Relaxed structures from a DFT study of Co on W's site beside O on Se's site in free-standing monolayer 2H-WSe2

They can include metastable forms and reference structures, such as a clean host or a free molecule. Learned potentials proposed many of the starting structures, and made any amorphous part.

A slab (CoOSe71W35, charge -2, net moment 5 μB), relaxed in r2SCAN+rVV10:
108
Lattice="19.7951 0 0 -9.8975 17.143 0 0 0 19" pbc="T T F"
Se 0 1.942 7.69
Se 3.273 1.918 7.928
Se 16.521 1.918 7.929
Se -1.663 4.777 7.905
Se 1.664 4.777 7.905
Se 0 7.638 7.937
Se -8.243 16.176 7.939
Se -4.933 16.182 7.937
Se 4.934 16.183 7.94
Se 8.244 16.176 7.94
Se 6.589 1.907 7.97
Se 9.898 1.908 7.983
Se 13.207 1.907 7.972
Se 4.953 4.764 7.959
Se 8.248 4.761 7.984
Se 11.548 4.761 7.985
Se 14.843 4.764 7.961
Se -3.301 7.623 7.959
Se 3.301 7.623 7.958
Se 6.599 7.62 7.98
Se 9.898 7.619 7.987
Se 13.197 7.619 7.981
Se -4.945 10.472 7.973
Se -1.649 10.482 7.965
Se 1.65 10.482 7.965
Se 4.946 10.473 7.973
Se 8.246 10.476 7.98
Se 11.549 10.476 7.98
Se -6.581 13.32 7.951
Se -3.292 13.331 7.969
Se 0 13.335 7.969
Se 3.293 13.332 7.97
Se 6.581 13.32 7.951
Se 9.897 13.339 7.962
Se -1.646 16.192 7.971
Se 1.647 16.192 7.972
Co 0 0.139 9.492
W -1.535 2.85 9.513
W 1.534 2.851 9.512
W 3.317 -0.001 9.582
W 9.898 -0.001 9.64
W 16.48 -0.001 9.584
W 4.915 2.861 9.614
W 8.238 2.853 9.643
W 11.557 2.853 9.643
W 14.881 2.861 9.616
W -3.289 5.71 9.611
W 0 5.715 9.572
W 3.29 5.71 9.609
W 6.59 5.712 9.64
W 9.898 5.713 9.65
W 13.205 5.712 9.641
W -4.939 8.568 9.638
W -1.645 8.57 9.619
W 1.646 8.569 9.619
W 4.94 8.568 9.637
W 8.245 8.573 9.646
W 11.55 8.573 9.647
W -6.587 11.432 9.636
W -3.295 11.427 9.634
W 0 11.429 9.631
W 3.295 11.427 9.634
W 6.587 11.432 9.637
W 9.898 11.438 9.636
W -8.225 14.267 9.609
W -4.947 14.289 9.623
W -1.646 14.286 9.634
W 1.647 14.286 9.635
W 4.947 14.288 9.624
W 8.224 14.267 9.609
W -3.306 17.136 9.626
W 3.306 17.136 9.628
O 0 2.011 10.502
Se 3.175 1.909 11.223
Se 16.621 1.909 11.225
Se -1.608 4.708 11.239
Se 1.609 4.708 11.238
Se -8.305 16.258 11.191
Se 8.305 16.257 11.193
Se 6.558 1.903 11.288
Se 9.897 1.904 11.304
Se 13.237 1.903 11.29
Se 4.921 4.751 11.286
Se 8.238 4.757 11.306
Se 11.557 4.757 11.307
Se 14.875 4.751 11.288
Se -3.281 7.602 11.289
Se 0 7.594 11.269
Se 3.281 7.601 11.288
Se 6.589 7.617 11.304
Se 9.898 7.621 11.31
Se 13.207 7.617 11.305
Se -4.942 10.475 11.301
Se -1.646 10.468 11.293
Se 1.646 10.468 11.293
Se 4.942 10.475 11.301
Se 8.246 10.488 11.301
Se 11.549 10.489 11.302
Se -6.595 13.347 11.296
Se -3.302 13.337 11.293
Se 0 13.332 11.299
Se 3.302 13.337 11.294
Se 6.595 13.346 11.298
Se 9.898 13.369 11.276
Se -4.971 16.201 11.283
Se -1.658 16.193 11.297
Se 1.658 16.193 11.298
Se 4.972 16.201 11.284

A slab (CoOSe71W35, charge -2, net moment 3 μB), relaxed in r2SCAN+rVV10:
108
Lattice="19.7951 0 0 -9.8975 17.143 0 0 0 19" pbc="T T F"
Se -6.564 13.297 7.829
Se 6.563 13.296 7.828
Se 9.897 13.281 7.814
Se -8.193 16.128 7.766
Se 8.192 16.127 7.763
Se -4.924 16.184 7.838
Se 4.926 16.185 7.84
Se 0.001 1.802 7.858
Se 3.223 1.947 7.899
Se 6.572 1.914 7.907
Se 9.897 1.91 7.914
Se 13.222 1.914 7.907
Se 16.569 1.947 7.896
Se -1.647 4.782 7.879
Se 1.648 4.784 7.877
Se 4.938 4.76 7.904
Se 8.242 4.752 7.917
Se 11.553 4.752 7.916
Se 14.857 4.761 7.905
Se -3.295 7.624 7.892
Se 0 7.643 7.881
Se 3.295 7.624 7.892
Se 6.591 7.604 7.901
Se 9.898 7.599 7.902
Se 13.204 7.604 7.902
Se 8.238 10.448 7.875
Se 11.557 10.448 7.875
Se -4.938 10.464 7.883
Se -1.646 10.485 7.886
Se 1.646 10.485 7.885
Se 4.938 10.464 7.882
Se -3.285 13.332 7.879
Se 0 13.342 7.887
Se 3.285 13.332 7.878
Se -1.647 16.202 7.897
Se 1.648 16.201 7.897
Co 9.894 16.717 9.246
W -1.511 2.91 9.543
W 1.506 2.915 9.543
W 0.001 5.747 9.546
W -6.588 11.427 9.533
W -3.297 11.431 9.547
W 3.297 11.431 9.547
W 6.588 11.427 9.533
W 9.897 11.414 9.517
W 8.229 14.23 9.457
W 11.565 14.23 9.458
W -4.952 14.286 9.52
W 4.952 14.285 9.52
W -6.569 17.128 9.487
W 6.574 17.131 9.486
W 9.898 0.002 9.567
W 8.234 2.848 9.576
W 11.56 2.849 9.576
W 4.904 2.86 9.562
W 14.891 2.859 9.562
W -3.29 5.729 9.561
W 3.29 5.729 9.561
W 6.586 5.708 9.573
W 9.898 5.704 9.576
W 13.209 5.708 9.573
W -4.942 8.572 9.559
W -1.647 8.586 9.553
W 1.647 8.586 9.553
W 4.942 8.572 9.558
W 8.243 8.56 9.557
W 11.552 8.56 9.557
W 0 11.44 9.552
W -1.648 14.29 9.552
W 1.648 14.29 9.552
W -3.318 17.136 9.551
W 3.318 17.136 9.551
O 0 2.256 10.619
Se -8.374 16.271 10.986
Se 8.374 16.268 10.987
Se 9.897 13.342 11.144
Se 3.167 1.888 11.172
Se 6.555 1.895 11.224
Se 9.897 1.9 11.236
Se 13.24 1.895 11.224
Se 16.625 1.888 11.174
Se -1.624 4.788 11.234
Se 1.625 4.79 11.236
Se 4.923 4.754 11.23
Se 8.238 4.754 11.237
Se 11.557 4.754 11.237
Se 14.873 4.754 11.23
Se -3.291 7.629 11.225
Se 0 7.64 11.218
Se 3.291 7.63 11.224
Se 6.591 7.62 11.227
Se 9.897 7.62 11.226
Se 13.204 7.62 11.227
Se -4.951 10.486 11.212
Se -1.65 10.49 11.217
Se 1.65 10.49 11.217
Se 4.951 10.486 11.212
Se 8.249 10.484 11.197
Se 11.546 10.484 11.197
Se -3.313 13.342 11.202
Se 0 13.342 11.218
Se 3.313 13.342 11.202
Se -6.618 13.351 11.181
Se 6.617 13.351 11.181
Se -4.984 16.181 11.2
Se -1.664 16.192 11.219
Se 1.664 16.192 11.219
Se 4.986 16.182 11.197

A slab (CoOSe71W35, charge -2, net moment 1 μB), relaxed in r2SCAN+rVV10:
108
Lattice="19.7951 0 0 -9.8975 17.143 0 0 0 19" pbc="T T F"
Se -8.125 16.123 7.741
Se -6.539 13.284 7.819
Se 6.561 13.305 7.824
Se 9.897 13.316 7.81
Se -4.89 16.177 7.824
Se 4.915 16.196 7.831
Se 8.172 16.165 7.773
Se 6.57 1.916 7.909
Se 9.891 1.913 7.914
Se 13.206 1.922 7.912
Se 3.211 1.952 7.922
Se 16.526 1.976 7.888
Se -1.644 4.735 7.916
Se 1.632 4.736 7.906
Se 4.936 4.76 7.909
Se 8.237 4.757 7.918
Se 11.544 4.76 7.916
Se 14.844 4.776 7.909
Se -3.291 7.609 7.896
Se -0.002 7.617 7.893
Se 3.288 7.607 7.9
Se 6.588 7.608 7.901
Se 9.893 7.608 7.9
Se 13.2 7.612 7.902
Se -4.928 10.454 7.878
Se -1.639 10.47 7.888
Se 1.647 10.473 7.887
Se 4.935 10.463 7.881
Se 8.237 10.462 7.869
Se 11.556 10.459 7.867
Se -3.27 13.323 7.874
Se 0.006 13.335 7.886
Se 3.286 13.333 7.879
Se -1.637 16.199 7.896
Se 1.646 16.202 7.894
Se -0.02 1.628 7.969
Co 9.945 16.524 9.217
W -8.185 14.268 9.439
W 8.204 14.292 9.447
W 16.42 0.053 9.488
W -6.582 11.42 9.525
W -3.29 11.424 9.544
W 3.297 11.43 9.546
W 6.59 11.434 9.528
W 9.899 11.434 9.505
W -4.935 14.28 9.513
W 4.955 14.294 9.516
W -6.513 17.126 9.484
W 9.9 0.003 9.568
W -1.571 2.851 9.584
W 1.473 2.876 9.593
W 4.908 2.865 9.57
W 8.23 2.851 9.577
W 11.546 2.858 9.578
W 14.87 2.878 9.569
W -3.294 5.721 9.571
W 0.001 5.727 9.569
W 3.286 5.71 9.57
W 6.584 5.713 9.575
W 9.892 5.713 9.575
W 13.195 5.719 9.575
W -4.939 8.569 9.559
W -1.647 8.574 9.559
W 1.643 8.576 9.559
W 4.94 8.571 9.559
W 8.241 8.574 9.553
W 11.546 8.575 9.553
W 0.005 11.431 9.553
W -1.639 14.285 9.55
W 1.648 14.292 9.551
W -3.306 17.131 9.551
W 3.311 17.133 9.551
O -0.022 2.216 10.654
Se 8.374 16.323 10.947
Se -8.322 16.261 10.973
Se 9.902 13.386 11.113
Se 3.182 1.883 11.186
Se 6.559 1.893 11.227
Se 9.891 1.902 11.237
Se 13.218 1.899 11.224
Se 16.558 1.904 11.214
Se -1.636 4.764 11.246
Se 4.927 4.756 11.238
Se 8.236 4.76 11.238
Se 11.545 4.763 11.24
Se 14.853 4.771 11.238
Se -3.293 7.624 11.23
Se -0.002 7.63 11.229
Se 3.29 7.621 11.226
Se 6.593 7.629 11.226
Se 9.893 7.632 11.223
Se 13.195 7.633 11.226
Se -4.947 10.483 11.209
Se -1.646 10.482 11.217
Se 1.654 10.484 11.218
Se 4.953 10.49 11.209
Se 8.255 10.504 11.19
Se 11.541 10.502 11.19
Se -6.605 13.347 11.169
Se -3.303 13.334 11.199
Se 0.006 13.336 11.218
Se 3.317 13.345 11.197
Se 6.623 13.366 11.174
Se -4.954 16.166 11.207
Se -1.654 16.187 11.22
Se 1.663 16.191 11.222
Se 4.978 16.187 11.203
Se 1.622 4.774 11.259

A slab (CoOSe71W35, charge -2, net moment 5 μB), relaxed in HSE06:
108
Lattice="19.7233 0 0 -9.8616 17.0809 0 0 0 19" pbc="T T F"
Se 0 1.988 7.686
Se 3.254 1.903 7.947
Se 16.47 1.903 7.948
Se -1.662 4.785 7.903
Se 1.662 4.785 7.903
Se 0 7.624 7.942
Se -8.192 16.108 7.941
Se -4.902 16.119 7.946
Se 4.902 16.119 7.946
Se 8.192 16.109 7.941
Se 6.564 1.899 7.98
Se 9.862 1.9 7.993
Se 13.159 1.899 7.981
Se 4.934 4.746 7.968
Se 8.218 4.741 7.994
Se 11.506 4.741 7.995
Se 14.789 4.746 7.968
Se -3.292 7.603 7.967
Se 3.292 7.603 7.967
Se 6.575 7.589 7.989
Se 9.862 7.586 7.995
Se 13.149 7.589 7.99
Se -4.928 10.435 7.981
Se -1.644 10.449 7.973
Se 1.644 10.449 7.973
Se 4.928 10.435 7.981
Se 8.214 10.43 7.989
Se 11.509 10.43 7.989
Se -6.562 13.269 7.966
Se -3.281 13.282 7.979
Se 0 13.288 7.979
Se 3.281 13.282 7.979
Se 6.562 13.269 7.966
Se 9.862 13.268 7.958
Se -1.638 16.132 7.982
Se 1.638 16.132 7.982
Co 0 0.117 9.489
W -1.528 2.881 9.513
W 1.528 2.881 9.513
W 9.862 0 9.647
W 8.208 2.842 9.649
W 11.515 2.842 9.649
W 4.898 2.85 9.62
W 14.826 2.85 9.62
W -3.281 5.697 9.614
W 0 5.709 9.573
W 3.281 5.697 9.614
W 6.565 5.689 9.645
W 13.158 5.689 9.646
W -4.924 8.539 9.643
W -1.641 8.545 9.624
W 1.641 8.545 9.623
W 4.924 8.539 9.643
W -6.561 11.384 9.642
W -3.284 11.385 9.64
W 0 11.39 9.637
W 3.284 11.385 9.64
W 6.561 11.384 9.642
W 9.862 11.387 9.641
W -4.925 14.237 9.63
W -1.64 14.233 9.642
W 1.64 14.233 9.642
W 4.925 14.237 9.63
W 8.22 14.197 9.613
W 11.503 14.197 9.613
W -6.548 17.053 9.591
W -3.29 17.074 9.634
W 3.29 17.074 9.634
W 6.548 17.053 9.591
W 9.862 5.689 9.656
W 8.216 8.535 9.652
W 11.508 8.535 9.652
O 0 2.048 10.494
Se 3.155 1.898 11.213
Se 16.568 1.898 11.213
Se -1.604 4.714 11.244
Se 1.604 4.714 11.243
Se -8.257 16.183 11.202
Se 8.257 16.183 11.202
Se 6.533 1.896 11.292
Se 9.862 1.897 11.307
Se 13.19 1.896 11.292
Se 4.901 4.733 11.288
Se 8.207 4.738 11.309
Se 11.516 4.738 11.309
Se 14.822 4.733 11.289
Se -3.271 7.58 11.289
Se 0 7.575 11.269
Se 3.271 7.579 11.289
Se 6.564 7.586 11.307
Se 9.862 7.589 11.314
Se 13.159 7.586 11.307
Se -4.925 10.437 11.305
Se -1.64 10.433 11.295
Se 1.64 10.433 11.295
Se 4.925 10.437 11.305
Se 8.215 10.442 11.303
Se 11.509 10.442 11.303
Se -6.578 13.295 11.292
Se -3.29 13.287 11.297
Se 0 13.284 11.303
Se 3.291 13.287 11.297
Se 6.578 13.295 11.292
Se 9.862 13.298 11.29
Se -4.941 16.137 11.291
Se -1.65 16.133 11.301
Se 1.65 16.133 11.302
Se 4.941 16.137 11.291

A slab (CoOSe71W35, charge -2, net moment 1 μB), relaxed in HSE06:
108
Lattice="19.7233 0 0 -9.8616 17.0809 0 0 0 19" pbc="T T F"
Se -0.008 2.021 7.693
Se 16.448 1.93 7.929
Se -1.669 4.778 7.919
Se 1.661 4.807 7.895
Se -0.003 7.631 7.931
Se -6.529 13.237 7.947
Se 6.551 13.258 7.946
Se -4.887 16.101 7.938
Se 4.918 16.127 7.945
Se 3.202 1.902 7.98
Se 6.546 1.897 7.981
Se 9.854 1.901 7.989
Se 13.154 1.905 7.981
Se 4.927 4.739 7.964
Se 8.21 4.736 7.991
Se 11.498 4.739 7.988
Se 14.78 4.754 7.965
Se -3.291 7.602 7.954
Se 3.291 7.607 7.959
Se 6.571 7.584 7.981
Se 9.857 7.581 7.99
Se 13.145 7.586 7.983
Se -4.919 10.423 7.972
Se -1.638 10.45 7.963
Se 4.927 10.434 7.972
Se 8.215 10.426 7.98
Se 11.508 10.424 7.98
Se 1.647 10.453 7.961
Se -3.267 13.276 7.971
Se 0.006 13.292 7.97
Se 3.283 13.288 7.971
Se 9.861 13.272 7.978
Se -8.167 16.079 7.963
Se -1.634 16.135 7.98
Se 1.644 16.139 7.975
Se 8.212 16.126 7.976
W -1.565 2.86 9.525
W 1.449 2.927 9.525
W 9.866 0 9.643
W 16.398 0.039 9.591
W 8.197 2.836 9.647
W 11.506 2.844 9.647
W 4.882 2.852 9.623
W 14.821 2.861 9.621
W -3.293 5.713 9.611
W 0.006 5.729 9.569
W 3.284 5.707 9.611
W 6.558 5.687 9.641
W 13.147 5.69 9.641
W -4.921 8.533 9.635
W -1.643 8.548 9.615
W 4.924 8.54 9.634
W 8.21 8.532 9.644
W 11.505 8.534 9.645
W 1.638 8.553 9.614
W -6.555 11.366 9.635
W -3.276 11.38 9.632
W 0.006 11.393 9.628
W 3.284 11.389 9.63
W 6.564 11.381 9.634
W 9.862 11.373 9.634
W -8.139 14.174 9.614
W -4.911 14.214 9.627
W -1.632 14.232 9.635
W 1.644 14.24 9.634
W 4.934 14.229 9.623
W 8.154 14.208 9.613
Co 9.893 16.382 9.556
W -6.511 17.03 9.601
W -3.291 17.07 9.634
W 3.296 17.074 9.63
W 9.856 5.685 9.65
O -0.006 2.148 10.504
Se 3.112 1.903 11.201
Se 16.544 1.924 11.243
Se -1.615 4.729 11.231
Se -8.209 16.125 11.21
Se 8.252 16.18 11.189
Se 6.52 1.894 11.292
Se 9.854 1.896 11.304
Se 13.182 1.899 11.288
Se 4.896 4.733 11.289
Se 8.2 4.736 11.304
Se 11.507 4.739 11.307
Se 14.812 4.746 11.287
Se 1.604 4.756 11.255
Se -3.27 7.586 11.288
Se -0.003 7.589 11.265
Se 3.27 7.59 11.282
Se 6.56 7.585 11.301
Se 9.857 7.586 11.305
Se 13.156 7.587 11.3
Se -4.915 10.424 11.297
Se -1.633 10.434 11.287
Se 1.643 10.438 11.288
Se 4.922 10.436 11.295
Se 8.214 10.437 11.297
Se 11.508 10.435 11.298
Se -6.541 13.255 11.305
Se -3.273 13.276 11.293
Se 0.008 13.285 11.296
Se 3.291 13.291 11.288
Se 6.56 13.277 11.302
Se 9.86 13.295 11.264
Se -4.916 16.111 11.304
Se -1.643 16.132 11.296
Se 1.656 16.136 11.297
Se 4.952 16.14 11.284

A slab (CoOSe71W35, charge -2, net moment 3 μB), relaxed in HSE06:
108
Lattice="19.7233 0 0 -9.8616 17.0809 0 0 0 19" pbc="T T F"
Se 0.005 1.871 7.8
Se -6.537 13.246 7.841
Se 6.538 13.243 7.831
Se 9.862 13.236 7.835
Se -8.16 16.065 7.791
Se -4.889 16.112 7.83
Se 8.163 16.062 7.768
Se 3.201 1.933 7.912
Se 6.549 1.904 7.906
Se 9.86 1.903 7.913
Se 13.166 1.908 7.907
Se 16.478 1.949 7.866
Se 4.923 4.744 7.899
Se 8.212 4.736 7.917
Se 11.507 4.738 7.915
Se -1.649 4.764 7.88
Se 1.649 4.789 7.858
Se 14.795 4.753 7.902
Se -3.285 7.599 7.89
Se -0.003 7.621 7.878
Se 3.285 7.601 7.893
Se 6.568 7.578 7.903
Se 9.862 7.574 7.906
Se 13.154 7.581 7.906
Se -4.919 10.426 7.89
Se -1.638 10.448 7.89
Se 1.642 10.448 7.887
Se 4.92 10.426 7.886
Se 8.209 10.411 7.882
Se 11.517 10.413 7.885
Se -3.271 13.28 7.886
Se 0.003 13.293 7.89
Se 3.277 13.286 7.883
Se -1.634 16.141 7.9
Se 1.647 16.142 7.896
Se 4.923 16.133 7.852
Co 9.824 16.645 9.286
W 16.425 0.031 9.483
W -1.553 2.868 9.516
W 1.469 2.93 9.519
W 0.009 5.729 9.534
W -6.56 11.382 9.541
W 3.286 11.39 9.547
W 6.562 11.383 9.536
W 9.862 11.369 9.525
W -4.927 14.233 9.526
W 4.941 14.23 9.521
W 8.184 14.167 9.469
W 11.533 14.167 9.475
W -6.501 17.046 9.492
W -3.301 17.07 9.55
W 3.306 17.074 9.548
W 9.869 0.002 9.564
W 8.203 2.837 9.572
W 11.513 2.843 9.572
W 4.89 2.856 9.555
W 14.832 2.854 9.553
W -3.283 5.713 9.554
W 3.283 5.707 9.553
W 6.561 5.688 9.569
W 9.861 5.685 9.574
W 13.155 5.689 9.57
W -4.922 8.54 9.56
W 4.925 8.541 9.557
W 8.213 8.528 9.558
W 11.509 8.53 9.56
W -1.643 8.553 9.551
W 1.639 8.556 9.55
W -3.282 11.386 9.55
W 0.004 11.398 9.552
W -1.637 14.236 9.553
W 1.645 14.241 9.551
O 0.001 2.222 10.561
Se -8.317 16.207 11.001
Se 8.329 16.183 11.017
Se 3.144 1.891 11.145
Se 9.859 13.29 11.147
Se 6.53 1.89 11.215
Se 9.86 1.894 11.229
Se 13.188 1.892 11.213
Se 16.541 1.894 11.178
Se -1.619 4.75 11.202
Se 4.905 4.737 11.223
Se 8.207 4.736 11.229
Se 11.512 4.738 11.232
Se 14.815 4.741 11.22
Se 1.617 4.777 11.225
Se -3.276 7.598 11.221
Se -0.002 7.607 11.209
Se 3.278 7.6 11.215
Se 6.566 7.59 11.223
Se 9.86 7.591 11.223
Se 13.156 7.592 11.223
Se -4.928 10.443 11.213
Se -1.64 10.448 11.213
Se 1.646 10.45 11.213
Se 4.931 10.445 11.209
Se 8.217 10.442 11.198
Se 11.505 10.443 11.2
Se -6.582 13.296 11.191
Se -3.293 13.29 11.201
Se 0.005 13.293 11.215
Se 3.303 13.296 11.198
Se 6.583 13.293 11.189
Se -4.941 16.115 11.215
Se -1.649 16.134 11.213
Se 1.664 16.135 11.215
Se 4.982 16.135 11.181

A slab (CoOSe71W35, charge -2, net moment 3 μB), relaxed in HSE06:
108
Lattice="19.7233 0 0 -9.8616 17.0809 0 0 0 19" pbc="T T F"
Se -0.012 2.035 7.679
Se 3.242 1.895 7.95
Se 16.469 1.9 7.946
Se -1.669 4.81 7.899
Se 1.664 4.806 7.899
Se -0.001 7.636 7.944
Se -8.197 16.082 7.949
Se 6.559 1.899 7.984
Se 9.861 1.9 7.996
Se 13.161 1.9 7.984
Se 4.931 4.745 7.971
Se 8.216 4.74 7.999
Se 11.505 4.74 7.999
Se 14.788 4.748 7.971
Se -3.294 7.61 7.97
Se 3.293 7.61 7.97
Se 6.573 7.587 7.996
Se 9.861 7.583 8.003
Se 13.148 7.587 7.996
Se -4.927 10.433 7.987
Se 4.928 10.435 7.988
Se 8.213 10.425 7.999
Se 11.509 10.424 7.998
Se -1.644 10.454 7.978
Se 1.645 10.454 7.978
Se -6.557 13.257 7.969
Se -3.28 13.282 7.984
Se 0.001 13.292 7.983
Se 3.284 13.284 7.986
Se 6.562 13.263 7.969
Se 9.86 13.255 7.974
Se -4.908 16.116 7.956
Se -1.639 16.133 7.987
Se 1.642 16.134 7.986
Se 4.916 16.119 7.955
Se 8.224 16.1 7.965
Co 0.025 0.207 9.496
W -1.537 2.906 9.505
W 1.518 2.905 9.509
W 4.889 2.848 9.622
W 14.83 2.852 9.622
W -3.284 5.706 9.617
W -0.002 5.721 9.573
W 3.281 5.703 9.617
W -4.923 8.539 9.649
W 4.923 8.539 9.649
W -1.641 8.55 9.628
W 1.64 8.55 9.628
W -3.284 11.386 9.646
W 0.001 11.394 9.643
W 3.285 11.386 9.647
W -4.926 14.231 9.636
W -1.64 14.234 9.646
W 1.642 14.235 9.647
W 4.932 14.235 9.637
W 8.211 14.171 9.629
W 11.514 14.173 9.623
W -6.567 17.043 9.594
W -3.292 17.076 9.638
W 3.295 17.076 9.637
W 6.563 17.058 9.596
W 9.863 0 9.651
W 8.205 2.84 9.653
W 11.515 2.841 9.653
W 6.561 5.686 9.65
W 9.86 5.686 9.661
W 13.158 5.687 9.65
W 8.213 8.529 9.66
W 11.508 8.529 9.66
W -6.558 11.378 9.651
W 6.558 11.383 9.652
W 9.863 11.375 9.652
O -0.006 2.087 10.495
Se 3.14 1.895 11.211
Se 16.575 1.901 11.214
Se -1.606 4.728 11.245
Se 1.602 4.728 11.245
Se -8.258 16.155 11.208
Se 8.273 16.176 11.203
Se 6.526 1.897 11.294
Se 9.861 1.896 11.311
Se 13.194 1.897 11.294
Se 4.896 4.73 11.291
Se 8.205 4.735 11.313
Se 11.516 4.736 11.314
Se 14.824 4.733 11.292
Se -3.271 7.584 11.296
Se -0.001 7.583 11.273
Se 3.27 7.583 11.294
Se 6.561 7.581 11.313
Se 9.861 7.584 11.321
Se 13.161 7.582 11.313
Se -4.921 10.434 11.313
Se -1.639 10.437 11.301
Se 1.64 10.436 11.301
Se 4.922 10.435 11.313
Se 8.212 10.435 11.312
Se 11.512 10.434 11.313
Se -6.569 13.282 11.306
Se -3.289 13.288 11.304
Se 0.001 13.287 11.308
Se 3.292 13.29 11.302
Se 6.571 13.287 11.311
Se 9.863 13.283 11.301
Se -4.947 16.137 11.29
Se -1.65 16.135 11.305
Se 1.654 16.136 11.305
Se 4.952 16.14 11.292

A slab (CoOSe71W35, charge +2, net moment 1 μB), relaxed in HSE06:
108
Lattice="19.7233 0 0 -9.8616 17.0809 0 0 0 19" pbc="T T F"
Se 0 1.955 7.726
Se 3.235 1.912 7.923
Se 6.559 1.909 7.939
Se 9.862 1.908 7.945
Se 13.164 1.909 7.939
Se 16.488 1.912 7.922
Se 4.934 4.745 7.926
Se 8.218 4.741 7.949
Se 11.505 4.742 7.949
Se 14.789 4.745 7.926
Se -1.662 4.798 7.867
Se 1.661 4.798 7.867
Se -3.296 7.605 7.924
Se 0 7.629 7.902
Se 3.296 7.605 7.923
Se 6.576 7.584 7.938
Se 9.862 7.579 7.946
Se 13.147 7.584 7.939
Se -4.931 10.434 7.934
Se 4.931 10.434 7.933
Se 8.214 10.418 7.933
Se 11.509 10.418 7.933
Se -1.645 10.454 7.926
Se 1.645 10.454 7.925
Se -6.549 13.26 7.901
Se -3.281 13.288 7.932
Se 0 13.298 7.932
Se 3.281 13.289 7.931
Se 6.55 13.261 7.9
Se 9.862 13.252 7.897
Se -8.217 16.109 7.92
Se -4.909 16.124 7.898
Se -1.642 16.146 7.941
Se 1.642 16.146 7.94
Se 4.909 16.125 7.897
Se 8.218 16.109 7.92
Co 9.862 17.057 9.424
W -1.512 2.914 9.508
W 1.512 2.914 9.508
W 0 5.711 9.542
W 6.554 0.009 9.594
W 9.862 0.015 9.605
W 13.169 0.009 9.594
W 8.208 2.844 9.61
W 11.516 2.844 9.61
W 4.89 2.852 9.59
W 14.833 2.852 9.589
W -3.284 5.694 9.577
W 3.284 5.694 9.577
W 6.564 5.69 9.605
W 9.862 5.688 9.613
W 13.159 5.69 9.605
W 4.934 8.538 9.598
W 8.215 8.531 9.605
W 11.508 8.531 9.605
W 14.79 8.538 9.599
W -1.644 8.551 9.582
W 1.644 8.551 9.582
W -3.29 11.39 9.594
W 0 11.398 9.592
W 3.289 11.39 9.594
W 6.578 11.388 9.592
W 9.862 11.377 9.587
W 13.145 11.388 9.593
W -4.939 14.243 9.583
W -1.643 14.243 9.598
W 1.643 14.244 9.597
W 4.94 14.243 9.582
W 8.202 14.188 9.554
W 11.521 14.189 9.554
W -6.554 17.052 9.559
W 6.554 17.052 9.558
O 0 2.118 10.513
Se -8.3 16.195 11.119
Se 8.3 16.195 11.119
Se 3.15 1.905 11.194
Se 16.573 1.904 11.194
Se -1.607 4.746 11.225
Se 1.607 4.746 11.225
Se -3.277 7.589 11.249
Se 0 7.592 11.233
Se 3.277 7.589 11.249
Se 9.861 13.29 11.23
Se 6.535 1.904 11.26
Se 9.862 1.903 11.274
Se 13.189 1.904 11.26
Se 4.905 4.74 11.258
Se 8.209 4.741 11.272
Se 11.514 4.741 11.272
Se 14.818 4.739 11.258
Se 6.568 7.587 11.27
Se 9.861 7.587 11.273
Se 13.155 7.586 11.27
Se -4.932 10.44 11.259
Se -1.643 10.442 11.254
Se 1.643 10.442 11.254
Se 4.932 10.44 11.258
Se 8.218 10.436 11.259
Se 11.505 10.436 11.26
Se -6.576 13.294 11.255
Se -3.293 13.292 11.253
Se 0 13.293 11.261
Se 3.294 13.292 11.252
Se 6.575 13.294 11.255
Se -4.944 16.132 11.258
Se -1.653 16.143 11.26
Se 1.653 16.143 11.259
Se 4.944 16.132 11.257
